Formula	Space group	Case	Method	Result
CoAl3	Pm-3m	+1.5% uniaxial strain along [111]	DFT (PBEsol)	average volume per atom 13.4 Å³ per atom
InGaAl2O6	R3, No. 146	-	MACE-MPA-0 (machine-learned potential)	formation enthalpy -2.46 eV/atom